DFT results

| formula | space group | system | theory | remark | result |
|---|---|---|---|---|---|
| non-crystalline Ga-Zn oxide of metal composition Ga:Zn = 2:1 | - | Ga atom (bonded to 4 O; 2.42 Å from the defect) at interstitial H (charge -1; as a hydroxyl; nearest metals Ga at 2.4 Å, Ga at 2.4 Å, Ga at 2.6 Å, Ga at 2.9 Å and Ga at 3.0 Å) | LAK on r2SCAN geometries | such values missed their lab check; a learned potential made the glass; metals trap two of the electrons; includes a lasting rearrangement of the glass | quadrupole coupling C_Q of ⁷¹Ga 14.0 MHz |
| amorphous In-Ga-Zn-O (In:Ga:Zn = 2:1:3) | - | O atom (bonded to 4 Zn; 3.64 Å from the defect) at interstitial H (charge -1; as a hydroxyl; nearest metals In at 2.5 Å, In at 2.5 Å, Zn at 2.9 Å, In at 2.9 Å and Zn at 3.0 Å) | HSE06 on r2SCAN geometries | such values missed their lab check; a learned potential made the glass; metals trap two of the electrons, and in HSE06 such forms are almost never as stable as charge +1; includes a lasting rearrangement of the glass | quadrupole coupling C_Q of ¹⁷O 2.80 MHz |
| cubic Sc2O3 | Ia-3 | Al on Sc's site next to Zr on Sc's site, in its lowest form at each charge | r2SCAN meta-GGA | the supercell may bias an open shell's anisotropy; not checked against measurements | slope of the formation energy with tensile biaxial strain in the (001) plane (charge 0, minimum over orientations) 56 meV/%; slope of the formation energy with tensile biaxial strain in the (001) plane (charge 0, maximum over orientations) 68 meV/%; slope of the formation energy with tensile strain under uniaxial stress along [110] (charge 0, minimum over orientations) 15 meV/%; slope of the formation energy with tensile strain under uniaxial stress along [110] (charge 0, maximum over orientations) 34 meV/% |
| AlBr2Cl on aluminum-terminated D0₂₃-structured ZrAl3(110) | - | - | detailed balance with unit sticking on r2SCAN+rVV10//rev-vdW-DF2 | the same calculation in rev-vdW-DF2 missed its lab check on binding energies | log10 of the desorption rate constant in s⁻¹ (200 °C) -7.6; log10 of the desorption rate constant in s⁻¹ (300 °C) -3.3; log10 of the desorption rate constant in s⁻¹ (400 °C) -0.4 |
| amorphous In-Ga-Zn-O (In:Ga:Zn = 1:4:1) | - | O atom (bonded to 3 Ga and 1 Zn; 3.15 Å from the defect) at an O vacancy (charge 0; the missing O was bonded to 1 In and 3 Ga; nearest metals Ga at 1.5 Å, Ga at 2.0 Å, Ga at 2.4 Å, In at 2.5 Å and Ga at 3.2 Å) | r2SCAN meta-GGA | not checked against measurements; a learned potential made the glass; with the core hole its sign may differ | initial-state O 1s binding-energy shift (relative to its element's mean in the defect-free film) 0.03 eV; initial-state O 1s binding-energy shift (relative to the same atom without the defect) -0.33 eV |
| O vacancy near the SiO2/Si0.75Ge0.25(001) interface, with Si0.75Ge0.25 strained to Si | - | 5.7 Å into the amorphous SiO2 from interface 1, total charge 0, reaction: Si-Si + NH3 → Si-NH2 + H-Si | r2SCAN meta-GGA | one path at one site in one model; an end point may not be fully relaxed; may include a change elsewhere in the stack; not checked against measurements | energy of the initial state relative to the neutral site alone and NH3 in the gas -0.38 eV; energy of the transition state relative to the neutral site alone and NH3 in the gas 0.81 eV; energy of the final state relative to the neutral site alone and NH3 in the gas -1.45 eV |
| N2 Ta1 Ti1 | I4_1/amd | Ti-site Pd, an ordered alloy | PBEsol on r2SCAN geometries | not checked against measurements | solution energy (against bulk Pd and bulk Ti) 5.36 eV |
| GaEt3 adsorbed on 4H-SiC(0001), with one H on each top Si atom | - | coverage 1.02 per nm², intact | RPBE-D3//r2SCAN+rVV10 | not checked against measurements | adsorption energy (negative if bound) -0.61 eV |
| ruthenium at the [1-10] tilt Σ3 (112) symmetric coincidence-site-lattice grain boundary in BCC W | - | one solute atom per 0.74 nm² | DFT (PBEsol) | only its sign in r2SCAN was checked against measurements | Rice-Wang change in the work of separation per solute atom (negative if embrittling) (solute at its most stable site on either fracture surface) -0.65 eV |
| vanadium mononitride (VN) | P-6m2 | bound F–vacancy pair, with the vacancy on the V site,, F next to 2 V and 4 N | r2SCAN meta-GGA | not checked against measurements | binding energy of interstitial F to the vacancy (positive if they attract, without zero-point energy) 2.34 eV; binding energy of interstitial F to the vacancy (positive if they attract, with zero-point energy) 2.37 eV |
| NH2/NH-terminated β-Si3N4(0001) (6.0 NH2/nm², 6.0 NH/nm²) | - | etch step (*N)2(*NH)Si(CF3) + HF(g) + H2O(g) → (*N)2SiF(CF3) + *NH2 + H2O(g) (HF breaking the Si-N back bond (to *NH), with H2O as the proton's relay), 1.50 nm² cell | HSE06-D3(BJ)//r2SCAN+rVV10 | - | calculated gap of the thin slab with its surface states (before the step) 4.50 eV; highest occupied level of the slab (before the step, relative to vacuum) -5.23 eV; lowest unoccupied level of the slab (before the step, relative to vacuum) -0.74 eV |
| V_O near the orthorhombic HfO2(100)/amorphous SiO2 interface | - | 3.0 Å into the orthorhombic HfO2 from interface 1, at a site bonded to 4 Hf | HSE06 hybrid DFT | one site in one model; this method missed its lab check; includes rebonding | vertical level above valence band of orthorhombic HfO2 (charge +2 to +1) 5.38 eV; relaxation energy after the vertical transition (charge +2 to +1) 1.32 eV; vertical level above valence band of orthorhombic HfO2 (charge +1 to +2) 2.62 eV; relaxation energy after the vertical transition (charge +1 to +2) 1.44 eV; mass-weighted displacement ΔQ between the charge states (+2/+1) 8.3 amu^½ Å |
| α-cristobalite SiO2(101) at a single-silanol coverage of 4.9 groups/nm² | - | etch step (*O)3SiBr + HCl(g) → (*O)2SiBrCl + *OH (HCl breaking the Si-O back bond), 1.63 nm² cell | HSE06-D3(BJ)//r2SCAN+rVV10 | r2SCAN+rVV10 missed its lab check on barriers | activation barrier (from the adsorbed state) 1.84 eV |
| rhombohedral lanthanum aluminum oxide | R-3c | La-site Ti, with the pure elements as reservoirs | r2SCAN with HSE06 band edges | not checked against measurements | formation energy with Fermi level in mid gap 3.96 eV; most stable charge with Fermi level in mid gap 1 e |
| titanium (Ti) | P6_3/mmc | He interstitial migration, in the slowest direction, within the (001) plane | PBEsol + harmonic transition-state theory on rescaled r2SCAN geometries and vibrations | not checked against measurements | log10 of the diffusivity in m²/s (100 °C) -10.0; log10 of the diffusivity in m²/s (400 °C) -8.1; log10 of the diffusivity in m²/s (800 °C) -7.3; activation energy of diffusion (Arrhenius slope at 400 °C) 0.30 eV; log10 of the diffusion prefactor D0 in m²/s (400 °C) -5.9 |
| silicon replacing Hf at the (110) twin boundary in monoclinic HfO2 | - | charge 0, one solute atom per 1.15 nm² | DD-PBE0 | not checked against measurements | segregation energy from a substitutional site in bulk HfO2 (negative if bound) (most stable site) -1.18 eV |
| adsorbed SiH2I2 on Si-terminated NbSi2(10-12) carrying 5.2 pre-adsorbed I per nm² | - | 1.53 nm² cell | RPBE//rev-vdW-DF2 | the same calculation in rev-vdW-DF2 missed its lab check on clean surfaces; the surface itself rearranges; an adsorbate has partly split; an adsorbed state may be short-lived; it may split as it lands; it binds differently on the clean surface | change in adsorption energy from the clean surface (positive if weaker) 0.78 eV |
| gallium(III) nitride (GaN) | - | N-site P adjacent to a N-site vacancy, net spin 1 μB at charge 0 and 0 μB at charge -1 | HSE06 hybrid DFT | - | transition level above valence band (0/-1) 2.84 eV; transition level below conduction band (0/-1) 0.37 eV |
| TS-1 of the aqueous acid-hydrolysis cleavage of the Si–N bond of SiF3–NHSiH3 (cluster representing Si3N4) with H3O⁺ | - | no further explicit waters, etchant at 1 mol/L, associative path; at this point: Si-O forms | ωB97M-V/SMD//B3LYP-D4 | - | Si-N Wiberg bond order (bond to the leaving group) 0.63; intrinsic atomic orbital charge on the central Si 2.13 e; intrinsic atomic orbital charge on the leaving N -0.98 e; Si-O Wiberg bond order (forming bond) 0.07 |
| O vacancy with 2 N in place of 2 O beside it near the interface of Al2O3 on cation-terminated In0.5Ga0.5As(001) | - | 0.1 Å into the In0.5Ga0.5As from interface 1, the upper cation-terminated (001) face of In0.5Ga0.5As against Al2O3 | r2SCAN meta-GGA | one site in one model; not checked against measurements | passivation reaction energy (negative if exothermic) exchanging atoms with N2 molecules and O2 molecules (Fermi level at mid-gap of In0.5Ga0.5As) 8.48 eV |
| fluorinated anatase TiO2(001), with 4.7 terminal F per nm² | - | recoil ejection of O from the surface, kick along the outward normal to the O atom, which has 3 O-Ti bonds to the surface and lies 1.90 Å below the highest atom, 1.28 nm² cell at 0 K, one trajectory after a recoil of 13.44 eV | r2SCAN molecular dynamics | - | rise of the O (at 4.3 fs) 0.54 Å; rise of the O (at 8.93 fs) 1.07 Å; rise of the O (at 13.35 fs) 1.52 Å; rise of the O (at 19.82 fs) 2.04 Å; rise of the O (at 27.53 fs) 2.56 Å; rise of the O (at 36.82 fs) 3.05 Å |
| hafnium zirconate (HfZrO4) | Pc | Hf-site Sr adjacent to an O-site vacancy, polar orthorhombic phase, Hf and Zr in alternate (001) planes, charge 0, on the O site with 2 Hf at 2.04 to 2.13 Å and 1 Zr at 2.17 Å | r2SCAN meta-GGA | such values missed their lab check, which had only other elements | initial-state Hf 4f binding-energy shift from the perfect crystal (one atom 3.0 Å from the defect's centre) 0.01 eV; initial-state Zr 3d binding-energy shift from the perfect crystal (one atom 3.0 Å from the defect's centre) 0.03 eV; initial-state Zr 3d binding-energy shift from the perfect crystal (one atom 5.2 Å from the defect's centre) 0.34 eV |
| non-crystalline In-Zn oxide of metal composition In:Zn = 2:1 | - | O atom (neighbours In at 2.14 Å (which has 5 O), In at 2.19 Å (5 O), In at 2.31 Å (4 O), In at 2.54 Å (6 O); 2.1 Å from the defect) at an O vacancy (charge 0; the missing O was bonded to 3 In; nearest metals In at 1.9 Å, In at 2.0 Å, In at 2.5 Å, Zn at 3.0 Å and Zn at 3.1 Å) | HSE06 ΔSCF on r2SCAN geometries | not checked against measurements; a learned potential made the glass | core-level O 1s binding-energy shift (relative to its element's mean in the defect-free film) 0.09 eV |
| reaction Al(N(CH3)2)(dmap)* → Al(dmap)* + N(CH3)2* on Al-terminated NiAl(100) | - | dmap: 1-dimethylamino-2-propoxide | optB88-vdW//rev-vdW-DF2 | this method puts whole depositions too far uphill | reaction energy (each species adsorbed separately) -0.06 eV |
| non-crystalline In-Zn oxide of metal composition In:Zn = 1:5 | - | In atom (with a share of the trapped electrons; neighbours O at 2.09, 2.15, 2.22 and 2.27 Å; nearest metal Zn at 2.61 Å; 2.78 Å from the defect) at interstitial H (charge -1; as a hydroxyl; nearest metals Zn at 2.3 Å, Zn at 2.5 Å, Zn at 2.5 Å, Zn at 2.5 Å and In at 2.8 Å) | LAK on r2SCAN geometries | such values missed their lab check, which had only other elements; a learned potential made the glass; it may ionize in a larger cell; metals trap two of the electrons, and in HSE06 such forms are almost never as stable as charge +1; includes a lasting rearrangement of the glass; the sign means little, as η is near 1 | quadrupole coupling C_Q of ¹¹⁵In -154 MHz; field-gradient asymmetry η 0.75 |
| non-crystalline In-Ga oxide of metal composition In:Ga = 1:2 | - | O atom (bonded to 1 In and 2 Ga; to 2 In and 1 Ga without the defect; 3.18 Å from the defect) at an O vacancy with one H 4.3 Å away (charge +1; as H on metal; the missing O was bonded to 1 In and 2 Ga; the metals nearest to the vacant site are Ga at 1.9 Å, In at 2.0 Å, Ga at 2.3 Å, In at 2.9 Å and Ga at 3.5 Å) | LAK on r2SCAN geometries | such values missed their lab check; a learned potential made the glass | quadrupole coupling C_Q of ¹⁷O -4.53 MHz |
| α-aluminium oxide | R-3c | Al-site Ca adjacent to Al-site Zr, charge +2, spin 1, about C1 symmetry, nucleus: Zr with 6 O at 2.00 to 2.10 Å, part of the defect, 5.35 Å from the atom with the most spin | HSE06 hybrid DFT | the isotropic part lacks core polarization | axial ⁹¹Zr hyperfine coupling b (A∥ = a + 2b) -0.05 MHz |
| W(CO)6 on an unpassivated Si0.5Ge0.5(100) film surface, buckled dimers, primitive (2×2) reconstruction | - | coverage 0.82 per nm², intact | r2SCAN+rVV10 | this method missed its lab check; one random arrangement of the alloy | adsorption energy (negative if bound) -0.52 eV |
| dissociation of adsorbed CH3CH(CH3)OH into adsorbed CH3CH(CH2)OH and H on F-precovered Mo(110) (10.7 F atoms per nm²) | - | 1.12 nm² cell | optB88-vdW//rev-vdW-DF2 | the same calculation in rev-vdW-DF2 missed its lab check on clean surfaces' barriers; the layer has a lower arrangement that the search missed; the layer rearranges into a higher form than its reference, and a lower one may exist; any barrier to entering the layer is left out | energy of the transition state relative to the gas-phase reactant -0.25 eV |
| wurtzite beryllia | P6_3mc | O-site F, net spin 0 μB at charge +1 and 1 μB at charge 0 | HISS | one charge is never the lowest (negative U); this method missed its lab check | transition level above valence band (+1/0) 9.06 eV; transition level below conduction band (+1/0) 1.78 eV |
| V_O near the orthorhombic Hf0.5Zr0.5O2(100)/amorphous Al2O3 interface | - | 4.6 Å into the orthorhombic Hf0.5Zr0.5O2 from interface 2, at a site bonded to 1 Hf + 2 Zr, Fermi level at the VBM of orthorhombic Hf0.5Zr0.5O2, against O2 molecules | r2SCAN meta-GGA | one site in one model; not checked against measurements | formation energy (charge +2) 0.61 eV; formation energy (charge +1) 3.39 eV; formation energy (charge 0) 6.74 eV; formation energy (charge -1) 11.08 eV; formation energy (charge -2) 15.35 eV |
| germanium (Ge) | - | substitutional Sb impurity adjacent to a lattice vacancy, at the measured lattice, charge 0, spin 1/2, about Cs symmetry, nucleus: Ge with 3 Ge at 2.45 Å and 1 Sb at 2.66 Å, 6.06 Å from the atom with the most spin | r2SCAN on HSE06 geometries | - | net spin on the atom (in its Voronoi cell) 0.034 electrons |